{"formula": "low-density non-crystalline InGaZnO4 (mass density 5.24 g/cm³)", "case": "Ga atom (with a share of the trapped electrons; neighbours O at 1.87, 1.91 and 1.96 Å; nearest metal Zn at 2.45 Å; 3.39 Å from the defect) at an O vacancy (charge 0; the missing O was bonded to 2 In and 1 Ga; nearest metals In at 2.4 Å, In at 2.5 Å, Ga at 3.1 Å, Ga at 3.4 Å and In at 3.5 Å)", "xc": "r2SCAN meta-GGA", "remark": "not checked against measurements; a learned potential made the glass; with the core hole its sign may differ", "Ga 1s binding energy shift in the initial-state approximation, relative to the Ga mean in the pristine film [eV]": -0.25, "initial-state Ga 1s core-level binding energy shift relative to the same atom in the defect-free structure [eV]": -0.07}
{"formula": "alpha-quartz SiO2", "sg": "P3221", "case": "Fe_i, charge-state-specific ground-state geometry", "xc": "HSE06 hybrid DFT", "remark": "the supercell may bias an open shell's anisotropy; not checked against measurements", "CTL (+2/+1) referenced to the valence band edge, cell volume changed hydrostatically by -1.5% [eV]": 3.685, "CTL (+2/+1) referenced to the valence band edge, cell volume changed hydrostatically by +1.5% [eV]": 3.622, "Fermi level above EV at which the stable charge state changes between +2 and +1, with -2% biaxial strain in the (001) plane [eV]": 3.698, "Fermi level above EV at which the stable charge state changes between +2 and +1, with +2% biaxial strain in the (001) plane [eV]": 3.587, "defect level E(+2/+1) − Ev in the most stable orientation, uniaxially stressed along [100] to -1% strain [eV]": 3.686, "defect level E(+2/+1) − Ev in the most stable orientation, uniaxially stressed along [100] to +1% strain [eV]": 3.631}
{"formula": "wurtzite BeO", "case": "In_Be, direction-averaged, defect charge +1, carrier-phonon scattering not included", "xc": "HSE06 (partly with r2SCAN force constants) + T-matrix and Boltzmann transport", "remark": "the same calculation in r2SCAN missed its lab check on dopants that give free carriers; the defect's scattering is probably a little low; from a small supercell, whose images affect the defect strongly", "critical defect concentration for a 10% drop in κL at room temperature [cm^-3]": 4.7e+18, "critical defect concentration for a 50% drop in κL at room temperature [cm^-3]": 6.5e+19}
{"formula": "interstitial H near the interface of amorphous HfO2 on amorphous Al2O3", "case": "4.5 Å into the amorphous HfO2 from interface 2, bonded to 1 O at charge +1, bonded to 2 Hf at charge -1, Fermi level at the VBM of amorphous HfO2, against H2 molecules", "xc": "r2SCAN meta-GGA", "remark": "one site in one model; not checked against measurements", "ΔEf, charge state +1 [eV]": -2.12}
{"formula": "amorphous mixed oxide of indium, gallium and zinc in the atomic proportions 1:1:2", "case": "O atom (bonded to 2 In and 1 Zn; 2.71 Å from the defect) at interstitial H (charge -1; as H on metal; nearest metals Zn at 1.7 Å, In at 1.9 Å, Zn at 2.7 Å, Ga at 2.9 Å and Zn at 3.4 Å)", "xc": "LAK on r2SCAN geometries", "remark": "such values missed their lab check; a learned potential made the glass; usually not the lowest form at this charge; includes a lasting rearrangement of the glass", "oxygen-17 quadrupolar coupling C_Q [MHz]": 4.56}
{"formula": "m-ZrO2(-111) hydroxylated with 4.5 bridging OH nm⁻²", "case": "reaction Ru(tmm)(CO)3 → Ru(tmm)(CO)2* + CO (Ru(tmm)(CO)3 = tricarbonyl(trimethylenemethane)ruthenium) at a full inhibitor layer of (dimethylamino)trimethylsilane (bound by SiMe3(NMe2) + H* → SiC3H9* + C2H7N; 3.0 per nm²), less one molecule per cell,, 1.33 nm² slab cell, gas phase at 10 Pa", "xc": "transition-state theory on rev-vdW-DF2//r2SCAN+rVV10", "remark": "not checked against measurements; an unconfirmed saddle; with estimated vibrations", "log10(r_net / s⁻¹) per site at 150 °C, competing reactions neglected": -17.0, "log10(r_net / s⁻¹) per site at 250 °C, competing reactions neglected": -13.9, "log10(r_net / s⁻¹) per site at 350 °C, competing reactions neglected": -11.8}
{"formula": "the aqueous conversion of [Sn(H2O)5]²⁺ (roughly square pyramidal, singlet) to [Sn(H2O)4]²⁺ (seesaw, singlet)", "case": "balanced by liquid water", "xc": "LC-ωPBE-D3(BJ)/SMD//B3LYP-D4 with no outer waters", "remark": "not checked against measurements", "standard Gibbs energy difference (products − reactants) at 25 °C [kJ mol⁻¹]": -0.4}
{"formula": "isolated Ir⁰–Au⁰ atom pair", "case": "different orbitals for different spins, lowest state found", "xc": "scalar-relativistic r2SCAN", "⟨S²⟩ at 1 Å": 2.01, "⟨S²⟩ at 1.1 Å": 2.01, "⟨S²⟩ at 1.2 Å": 2.01, "⟨S²⟩ at 1.3 Å": 2.01, "⟨S²⟩ at 1.4 Å": 2.02, "⟨S²⟩ at 1.5 Å": 2.05}
{"formula": "cubic BAs", "sg": "F-43m", "case": "O on As's site, charge -1, 2 unpaired electrons, O relaxed off the site, no free-carrier scattering, 1e20 defects/cm³", "xc": "r2SCAN + T-matrix and Boltzmann transport", "remark": "this method missed its lab check on dopants that give free carriers; leaves out scattering by the defect's spin or reorientation", "lattice contribution to the thermal conductivity at 200 K [W/mK]": 154, "lattice contribution to the thermal conductivity at 400 K [W/mK]": 94.3, "lattice contribution to the thermal conductivity at 600 K [W/mK]": 75.5}
{"formula": "a regular Zn-O bond near the interface of amorphous Al2O3 on amorphous InGa3Zn2O8", "case": "0.5 Å into the amorphous InGa3Zn2O8 from interface 2, total charge 0, reaction: Zn-O + H2 → Zn-H + H-O", "xc": "r2SCAN meta-GGA", "remark": "one path at one site in one model; the H2 is bound to the site; not checked against measurements", "energy of the transition state with respect to the neutral site plus free H2 [eV]": 1.16, "EFS − E(site⁰) − E(H2, gas) [eV]": 1.00}
{"formula": "thermal ALD of NiAl on Al/Ni-terminated NiAl(110) from Ni(tmeda)Cl2, then Al(CH3)3, then H2", "case": "doses: 10 Pa for 2 s then 100 Pa for 10 s then 100 Pa for 10 s, with 5 s purges, tmeda: tetramethylethylenediamine", "xc": "a mean-field microkinetic model on rev-vdW-DF2 (worse than guessing on published processes)", "remark": "this model missed its lab check; the model has no sink for the precursor's carbon, so any that stays limits growth; self-limited growth, off the film's composition, with solid C favoured; not yet steady", "net Al gain per ALD cycle at a substrate temperature of 100 °C [atoms/nm²]": 0.00, "net Ni gain per ALD cycle at a substrate temperature of 100 °C [atoms/nm²]": 0.18}
{"formula": "polar orthorhombic (Pca21) HfO2 with Be on 3.12% of the cation sites and compensating vacancies on 1.56% of the O sites", "case": "(001) film at 0% biaxial strain, one quasi-random Hf31BeO63 cell", "xc": "r2SCAN+rVV10", "remark": "not checked against measurements", "unit-cell parameter a [Å]": 5.232, "b lattice parameter [Å]": 5.032, "c-axis lattice constant [Å]": 5.033}
{"formula": "Ru(0001) with 6.0×10¹⁴ Cl/cm² on its terrace", "case": "etch step *RuO + *Cl → RuOCl(g) (the Ru is an adatom, and takes Cl from the terrace), surface unit cell of 1.01 nm²", "xc": "rev-vdW-DF2//r2SCAN+rVV10", "remark": "not checked against measurements; a structure isn't fully relaxed", "reaction energy to the adsorbed product in its lowest form found [eV]": -0.79}
{"formula": "cyclo[CH(CH3)CH2CH2CH2CH2](ads) on HfN(100), Hf/N-terminated", "xc": "rev-vdW-DF2", "remark": "this method missed its lab check on binding energies; the program warned about an electronic state", "harmonic-oscillator adsorption free energy at 10 Pa, 200 °C [eV]": 0.63, "harmonic-oscillator adsorption free energy at 10 Pa, 300 °C [eV]": 0.87, "harmonic-oscillator adsorption free energy at 10 Pa, 400 °C [eV]": 1.11}
{"formula": "wurtzite-type CoO(0001) surface with a bridging OH coverage of 5.7 nm⁻² (model of the native oxide of Co)", "case": "MoOF4 adsorbed, 1.40 nm² surface unit cell", "xc": "optB88-vdW//r2SCAN+rVV10", "remark": "not checked against measurements; includes a rearrangement of the surface; this method nearly closes the oxide's gap", "non-dissociative adsorption energy (negative if bound) [eV]": -2.74}
{"formula": "perovskite PbSnO3", "case": "stress-free, space group R3c, pseudocubic axes a ≤ b ≤ c, single domain at 0 K and fixed strain", "xc": "DFT (PBEsol)", "remark": "not checked against measurements; the cell is polar, so this may be a frozen ferroelectric's response", "smallest principal value of the zero-frequency dielectric tensor": 45.0, "principal static dielectric constant ε2 (ε1 ≤ ε2 ≤ ε3)": 53.5, "maximum static dielectric eigenvalue ε_max": 53.6}